{"formula": "hcp Cd", "xc": "GGA-PBEsol", "shear modulus (Hill average) [GPa]": 20.18, "Young's modulus (Hill average) [GPa]": 53.74, "elastic constant C11 [GPa]": 126.2, "elastic constant C12 [GPa]": 56.51, "elastic constant C13 [GPa]": 35.76, "elastic constant C33 [GPa]": 46.21, "measured": "shear modulus = 25.1 GPa, Young's modulus = 50 GPa (hcp), C11 = 114.1 GPa (hcp (Mg type), single crystal), C12 = 39.5 GPa (hexagonal, single crystal, 300 K), C13 = 40.6 GPa (single crystal, 298 K), C33 = 50.85 GPa (hexagonal, single crystal, 300 K)"}
{"formula": "CdPbSnSe3", "sg": "P3m1", "xc": "PET-MAD-S 1.6 (machine-learned potential)", "shear modulus (Hill average) [GPa]": 20.95, "Young's modulus (Hill average) [GPa]": 55.66, "elastic constant C11 [GPa]": 78.33, "elastic constant C12 [GPa]": 42.37, "elastic constant C13 [GPa]": 41.66, "elastic constant C33 [GPa]": 79.54}
{"formula": "Sr2ZnPbTe4", "sg": "P2/m", "xc": "PET-OMAD-S (machine-learned potential)", "shear modulus (Hill average) [GPa]": 16.57, "Young's modulus (Hill average) [GPa]": 43.59, "Poisson's ratio (Hill average)": 0.316, "longitudinal speed of sound in a polycrystal [km/s]": 3.158, "transverse speed of sound in a polycrystal [km/s]": 1.639, "elastic Debye temperature [K]": 171.6}
{"formula": "ordered Mg0.5Zn0.5SiP2", "sg": "Cm", "xc": "PET-OMAD-S+D3(BJ) (machine-learned potential)", "shear modulus (Hill average) [GPa]": 36.84, "Young's modulus (Hill average) [GPa]": 96.48, "highest zone-centre vibration of the computed cell [cm⁻¹]": 512.9, "energy of mixing from MgSiP2 and ZnSiP2 in the Cm structure [meV/atom]": 13.42, "Poisson's ratio (Hill average)": 0.309, "longitudinal speed of sound in a polycrystal [km/s]": 6.774}
{"formula": "CuGaSeS", "sg": "Cc", "xc": "PET-OMAD-S (machine-learned potential)", "shear modulus (Hill average) [GPa]": 30.15, "Young's modulus (Hill average) [GPa]": 79.69, "highest zone-centre vibration of the computed cell [cm⁻¹]": 331.2, "energy of mixing from CuGaSe2 and CuGaS2 in the I-42d structure [meV/atom]": 3.921, "Poisson's ratio (Hill average)": 0.322, "longitudinal speed of sound in a polycrystal [km/s]": 4.731}
{"formula": "CsK4CuO2S", "sg": "P4/mmm", "xc": "GGA-PBEsol", "shear modulus (Hill average) [GPa]": 11.46, "Young's modulus (Hill average) [GPa]": 30.08, "elastic constant C11 [GPa]": 47.19, "elastic constant C12 [GPa]": 10.74, "elastic constant C13 [GPa]": 15.43}
{"formula": "CdAlAsS", "sg": "R3m", "xc": "PET-OMAD-S (machine-learned potential)", "shear modulus (Hill average) [GPa]": 25.84, "Young's modulus (Hill average) [GPa]": 68.29, "elastic constant C11 [GPa]": 101.9, "elastic constant C12 [GPa]": 44.57, "elastic constant C13 [GPa]": 40.33, "elastic constant C33 [GPa]": 118.9}
{"formula": "Mn2Fe3", "sg": "Fmmm", "xc": "PET-OMat-S (machine-learned potential)", "shear modulus (Hill average) [GPa]": 73.57, "Young's modulus (Hill average) [GPa]": 189.9, "Poisson's ratio (Hill average)": 0.291, "longitudinal speed of sound in a polycrystal [km/s]": 5.529, "transverse speed of sound in a polycrystal [km/s]": 3.004, "elastic Debye temperature [K]": 444.6}
{"formula": "Cs5CuAs2", "sg": "R-3m", "xc": "PET-OMat-S (machine-learned potential)", "shear modulus (Hill average) [GPa]": 4.42, "Young's modulus (Hill average) [GPa]": 11.96, "elastic constant C11 [GPa]": 23.56, "elastic constant C12 [GPa]": 12.35, "elastic constant C13 [GPa]": 4.61, "elastic constant C33 [GPa]": 32.25}
{"formula": "TiSiN2O", "sg": "Cc", "xc": "GGA-PBEsol", "shear modulus (Hill average) [GPa]": 44.19, "Young's modulus (Hill average) [GPa]": 116.6, "Poisson's ratio (Hill average)": 0.319, "longitudinal speed of sound in a polycrystal [km/s]": 7.675, "transverse speed of sound in a polycrystal [km/s]": 3.957}
{"formula": "MgCu2GeTe4", "sg": "I-42m", "xc": "PET-OMat-S (machine-learned potential)", "shear modulus (Hill average) [GPa]": 18.47, "Young's modulus (Hill average) [GPa]": 48.84, "elastic constant C11 [GPa]": 61.25, "elastic constant C12 [GPa]": 39.25, "elastic constant C13 [GPa]": 37.84, "elastic constant C33 [GPa]": 59.27}
{"formula": "Y2CoPdC", "sg": "P4/mmm", "xc": "PET-OMat-S (machine-learned potential)", "shear modulus (Hill average) [GPa]": 50.85, "Young's modulus (Hill average) [GPa]": 132.5, "elastic constant C11 [GPa]": 203.0, "elastic constant C12 [GPa]": 53.25, "elastic constant C13 [GPa]": 46.92, "elastic constant C33 [GPa]": 325.9}
{"formula": "Au3TaSe4", "sg": "P-43m", "xc": "PET-MAD-S 1.6 (machine-learned potential)", "shear modulus (Hill average) [GPa]": 19.50, "Young's modulus (Hill average) [GPa]": 51.03, "elastic constant C11 [GPa]": 95.25, "elastic constant C12 [GPa]": 18.94, "elastic constant C44 [GPa]": 12.00, "Poisson's ratio (Hill average)": 0.308}
{"formula": "CsSrCO3F", "sg": "P-6m2", "xc": "GGA-PBEsol", "shear modulus (Hill average) [GPa]": 21.21, "Young's modulus (Hill average) [GPa]": 55.37, "elastic constant C11 [GPa]": 81.32, "elastic constant C12 [GPa]": 31.47, "elastic constant C13 [GPa]": 28.73}
{"formula": "Cd2MnTe3", "sg": "P6_3mc", "xc": "MACE-MPA-0 (machine-learned potential)", "remark": "not the ground state", "shear modulus (Hill average) [GPa]": 12.38, "Young's modulus (Hill average) [GPa]": 33.49, "elastic constant C11 [GPa]": 56.15, "elastic constant C12 [GPa]": 32.00, "elastic constant C13 [GPa]": 24.92, "elastic constant C33 [GPa]": 63.62}
{"formula": "LuAgZn2", "sg": "Fm-3m", "xc": "PET-OMat-S (machine-learned potential)", "shear modulus (Hill average) [GPa]": 16.31, "Young's modulus (Hill average) [GPa]": 45.73, "Poisson's ratio (Hill average)": 0.402, "longitudinal speed of sound in a polycrystal [km/s]": 3.219, "transverse speed of sound in a polycrystal [km/s]": 1.305, "elastic Debye temperature [K]": 168.1}